Computed values

- TiC/AlN (14 ML)/GaN at −2% strain with In in channel layer 2: PBE (remark: planes in order from the GaN) areal carrier density 18.3 10¹²/cm², mean value of the barrier height 2.37 eV, minimum nitride-plane buckling Δz_min 0.61 angstrom, depth of the channel electron gas 3.80 angstrom, intersubband energy separation ΔE 1.00 eV
- TaC/10 ML AlN/GaN under −2% strain with In in channel plane 2: PBE (remark: planes in order from the GaN) areal carrier density 16.6 10¹²/cm², mean value of the barrier height 2.11 eV, minimum nitride-plane buckling Δz_min 0.61 angstrom, depth of the channel electron gas 3.81 angstrom, intersubband energy separation ΔE 0.997 eV
- NbN on nitride planes Al·Al·Al·Al·Ga·Al·Ga·Al·Ga·Al on GaN at −2.4% strain, In in channel plane 3: PBE (remark: planes in order from the GaN) areal carrier density 13.2 10¹²/cm², mean value of the barrier height 1.55 eV, minimum nitride-plane buckling Δz_min 0.61 angstrom, depth of the channel electron gas 6.01 angstrom, intersubband energy separation ΔE 1.14 eV
- Zr on nitride planes Al·Al·Al·Al·Al·Al·Al·Ga·Ga·Ga on GaN at +0.5% strain, In in channel plane 3: LDA (remark: planes in order from the GaN) areal carrier density 30.9 10¹²/cm², mean value of the barrier height 1.42 eV, minimum nitride-plane buckling Δz_min 0.54 angstrom, depth of the channel electron gas 5.37 angstrom, intersubband energy separation ΔE 0.940 eV
- HfN/AlN (14 ML)/GaN at −2% strain with In in channel layer 5: PBE (remark: planes in order from the GaN) areal carrier density 38.8 10¹²/cm², mean value of the barrier height 1.36 eV, minimum nitride-plane buckling Δz_min 0.60 angstrom, depth of the channel electron gas 9.97 angstrom, intersubband energy separation ΔE 0.870 eV
- Ti on nitride planes Al·Al·Al·Ga·Al·Al·Ga·Al on GaN at −2.4% strain, In in channel plane 2: PBE (remark: planes in order from the GaN) areal carrier density 13.5 10¹²/cm², mean value of the barrier height 1.46 eV, depth of the channel electron gas 3.81 angstrom
- TiN on nitride planes Al·Al·Al·Al·Al·Al·Al·Al·Ga·Ga on GaN at −2.4% strain, In in channel plane 2: PBE (remark: planes in order from the GaN) areal carrier density 20.1 10¹²/cm², minimum nitride-plane buckling Δz_min 0.61 angstrom, depth of the channel electron gas 3.79 angstrom, intersubband energy separation ΔE 1.05 eV
- Hf on nitride planes Al·Al·Al·Al·Al·Al·Al·Al·Al·Al·Al on GaN at +0% strain, Al in channel plane 7: PBE (remark: planes in order from the GaN) areal carrier density 29.6 10¹²/cm², mean value of the barrier height 1.25 eV, minimum nitride-plane buckling Δz_min 0.57 angstrom, depth of the channel electron gas 11.8 angstrom, intersubband energy separation ΔE 0.221 eV